Formula, Case, Functional, Result
gas-phase ligand exchange between WOCl4 and AlI3 to form WOCl3I and AlClI2, -, ωB97X-D3(BJ), reacting W-Cl bond length in reactant 1 2.28 angstrom; W–Cl Mayer bond order in the first reactant (reacting bond) 1.10; net charge on the W atom in reactant 1 by Hirshfeld partitioning 0.69 e; separation between the Al and I atoms of the second reactant's reacting bond 2.43 angstrom; Mayer bond order of the second reactant's reacting aluminum–iodine bond 1.29; Hirshfeld charge on Al in the second reactant 0.35 e
the product complex of the gas-phase ligand exchange WO2Cl2 + Al(CH3)3 → WO2(CH3)Cl + Al(CH3)2Cl, singlet, ωB97X-D3(BJ), r_W–Cl (bond cleaved in the reaction) 2.53 angstrom; Mayer bond order (MBO) of the W–Cl bond cleaved during the reaction 0.55; r_Al–C (bond cleaved in the reaction) 4.45 angstrom; Mayer bond order (MBO) of the Al–C bond cleaved during the reaction 0.00; d(W–C) for the bond formed by the reaction 2.11 angstrom; MBO(W–C) for the bond formed during the reaction 1.07
gaseous WCl5(NCO), -, PBE0-D3(BJ), "d(W-Cl), centre to ligand 2.284 angstrom; d(W-N), centre to ligand 1.925 angstrom; IAO atomic charge at the W centre 1.43 e; Bader charge of the central W atom 2.71 e"
reactant-side complex on the gas-phase pathway from WCl5 + Si(OH)2(OSiH3)2 to W(OSi(OH)(OSiH3)2)Cl4 + HCl, doublet; second reactant: a molecular model of a geminal silanol; surface modeled: silica, ωB97X-D3(BJ), r_W–Cl (bond cleaved in the reaction) 2.31 angstrom; Mayer bond order (MBO) of the W–Cl bond cleaved during the reaction 1.07; r_H–O (bond cleaved in the reaction) 0.97 angstrom; Mayer bond order (MBO) of the H–O bond cleaved during the reaction 0.89; d(W–O) for the bond formed by the reaction 2.18 angstrom; MBO(W–O) for the bond formed during the reaction 0.39